Calculated properties

When the reaction C5H4N* + H2O → pyridine + OH* at a full inhibitor layer of pyridine (bound by pyridine → C5H4N* + ½ H2; 4.2 per nm²) on clean Pt(111) (1.67 nm² supercell, gas pressure 10 Pa) is calculated with transition-state theory on r2SCAN+rVV10 (remark: this method missed its lab check on layers' densities and losses), the log10[k_des(product) (s⁻¹)] at 250 °C is 11.5 and the log10 of the reactive sticking probability at 250 °C is -16.0.
When the reaction MoO2Br* + H2 → MoHO2* + HBr on disordered RuO2 layer on Ru(0001), with 3.8 OH per nm² (a model of ruthenium's native oxide), carrying the product of O-H* + MoO2Br2 → O-MoO2Br* + HBr (1.57 nm² supercell, gas pressure 10 Pa) is calculated with transition-state theory on r2SCAN+rVV10 (remark: not checked against measurements; one patch of a glass that a learned potential made), the log10[k_des(product) (s⁻¹)] at 250 °C is 12.1 and the log10 of the reactive sticking probability at 250 °C is -15.9.
When the reaction O-H* + Ru(acac)3 → O-Ru(acac)2* + Hacac (Ru(acac)3 = tris(acetylacetonato)ruthenium) at a full inhibitor layer of (dimethylamino)trimethylsilane (bound by SiMe3(NMe2) + H* → SiC3H9* + C2H7N; 0.7 per nm²) on methylated amorphous SiO2 (a model of SiOCH), with 2.8 Si-CH3 and 1.4 OH per nm² (1.45 nm² cell, gas at 10 Pa) is calculated with transition-state theory on optB88-vdW//r2SCAN+rVV10 (remark: not checked against measurements; one patch of a glass that a learned potential made; the separated products may be too high; the slab may have a lower form; with estimated vibrations), the log10[k_des(product) (s⁻¹)] at 250 °C is 10.6.
We ran transition-state theory on r2SCAN+rVV10 on the reaction [C4H9S]* + ZnEt2 → Et* + [C4H9S]ZnEt (ZnEt2 = diethylzinc) at a full inhibitor layer of butanethiol (bound by BuSH → C4H9S* + ½ H2; 5.6 per nm²), less one molecule per cell, on clean TiN(100) surface (1.78 nm² supercell, gas pressure 10 Pa) (remark: not checked against measurements; the reference layer relaxed to a lower form; with estimated vibrations) and found that its log10[k_des(product) (s⁻¹)] at 250 °C is 8.9 and its log10 of the reactive sticking probability at 250 °C is -9.3.